DFT results

With r²SCAN, we obtain for NaMgF₃ (sodium magnesium fluoride) (space group Im3̄) a density of 3.06 g/cm3, an energy above the convex hull of competing phases of 13 meV per atom and a crystal binding energy relative to isolated atoms of 4.58 eV/atom. In the lab, NaMgF3 (orthorhombic perovskite (neighborite), Pnma) shows a density of 3.06 g/cm³.
Calculations on CaNiF₅ (space group C2/c) with PBE yield an atomic volume of 14.2 Å³ per atom.
Calculations on D019 WIr3 (space group P63/mmc) with r²SCAN yield a magnetic moment of 0.00 μB per atom.
With r²SCAN+U, we obtain for K2FeO3 (space group Pbcn) an atomic volume of 15.4 Å³ per atom.
Calculations on (SCl₃)(BrCl₄) (space group Cm) with r²SCAN+D4 yield a magnetic moment of 0.00 μB per atom.
With r²SCAN, we obtain for Hf2Ti3Nb3Ge2 (space group I-4m2) a magnetic moment of 0.04 μB per atom.
With r²SCAN+rVV10, we obtain for PON (space group C2/m) a calculated bandgap of 5.73 eV.
Calculations on ZnMnWBr7 (space group C2) with r²SCAN+U+rVV10 yield an atomic volume of 29.8 Å³ per atom.
Calculations on MgZr₃Pd₄ (space group Im3̄m) with r²SCAN yield a rigidity modulus of 23 GPa and a Young's modulus of elasticity of 66 GPa.
Calculations on Hg₂SiTe₄ (space group I4₁/a) with PBE yield a density of 2.56 g/cm3, an energy above the convex hull of competing phases of 62 meV per atom and a crystal binding energy relative to isolated atoms of 2.14 eV/atom.
Calculations on Ca₂SCl₂ (space group P3̄m1) with r²SCAN+rVV10 yield a magnetic moment of 0.00 μB per atom.
Calculations on Fe₃Ti₂O₈ (space group C2/m) with r²SCAN yield an atomic volume of 11.1 Å³ per atom.
Calculations on BaZnSi (space group P-6m2) with r²SCAN yield a magnetic moment of 0.00 μB per atom.
Calculations on CuV₂O₆ (copper metavanadate) (space group P1̄) with r²SCAN+U yield a calculated minimum direct band gap of 1.59 eV.
With r²SCAN+U, we obtain for GaV₂O₄ (space group I4₁/amd) a density of 5.32 g/cm3 and an energy above the convex hull of competing phases of -59 meV per atom.
Calculations on TlFeF₆ (space group Fm3̄m) with r²SCAN yield a magnetic moment of 0.00 μB per atom.
With r²SCAN, we obtain for HfTiN₂ (space group R3̄m) a density of 9.95 g/cm3, an energy above the convex hull of competing phases of 41 meV per atom, a crystal binding energy relative to isolated atoms of 7.05 eV/atom and a density of states at the Fermi level of 0.39 per eV per atom.
With HSE06, we obtain for KCuSe (space group P6₃/mmc) a calculated bandgap of 1.31 eV.
Calculations on LaAuCN₂ (space group P2₁/m) with r²SCAN yield a magnetic moment of 0.00 μB per atom.
Calculations on Rb₂NiBr₆ (space group P2/m) with r²SCAN+rVV10 yield a magnetic moment of 0.00 μB per atom.
Calculations on LiGaS₂ (lithium thiogallate) (space group P2₁2₁2₁) with r²SCAN yield a magnetic moment of 0.00 μB per atom.
With HSE06, we obtain for cubic perovskite AgZnF₃ a calculated minimum direct band gap of 4.57 eV.
With HSE06, we obtain for Rb₃SbS₂F₄ (space group P3m1) a calculated bandgap of 2.76 eV.
Calculations on SnIrO₄ (space group I4₁md) with r²SCAN (remark: the magnetic order is undecided) yield a magnetic moment of 0.17 μB per atom.